Calculated properties

LaBi₂O₄I [#123] was studied in DD-r²SCANH, where its computed max. energy gap near EF equals 2.419 eV and its computed occupied-unoccupied gap equals 2.419 eV.
A (001)-oriented surface of La₂PtPd₂ [#71] (4.0 Å thick layer) was studied in rev-vdW-DF2 (remark: doubtful: it includes the strain energy of another functional's geometry), where its E_surf equals 1.67 J m-2.
Within MACE-MPA-0+D3(BJ) (machine-learned potential), In₅AsSb₄ [#8] is found to have an elastic-constant Debye temperature TD of 180.9 K.
Within r2SCAN, a neutral Nb vacancy in NbMn2 [P63/mmc] (36-atom cell) is found to have a density of states within about 0.4 eV of the Fermi energy of 1.244 states/eV per atom.
Within r2SCAN, a (10-10)-oriented surface of Hf₂Se [#194] (11.8 Å thick layer) is found to have a work function φ of 4.01 eV.
A (110) surface slab of CuGaTe₂ (~8 Å thick, outermost Te replaced by Se) was studied in HSE06, where its valence band maximum below the vacuum level equals 5.45 eV.
Within vdW-DF3-opt2, SnTe₂ [#137] (remark: doubtful: it relaxed to a cell whose proportions differ from the given one's by over 8%) is found to have an atomic volume of 35.7 Å^3/atom.
Ni on the Ge site in MnCoGe [#194] (on 1 of 12 sublattice sites) was studied in PBEsol, where its a-axis lattice constant equals 4.019 Å, its c equals 4.987 Å, its mean dopant–neighbour distance over the 11 closest atoms equals 2.502 Å and its relative change in volume per atom equals -0.840 %.